Calculated properties

Compound	Case	Theory	Bader charge on the reacting Ru atom in the transition state [e]	Bader charge on the reacting C atom in the transition state [e]	Bader charge on the reacting H atom in the transition state [e]
bare Ru(0001) surface	reaction Ru(dmbd)(CO)3 → C9H9O3Ru* + H* (by C-H scission; Ru(dmbd)(CO)3 = tricarbonyl(2,3-dimethylbutadiene)ruthenium) at a full inhibitor layer of 3-hexyne (bound by hexyne → C6H9* + ½ H2; 3.2 per nm²), less one molecule per cell,, 1.57 nm² cell	r2SCAN+rVV10	0.11	-0.17	-0.07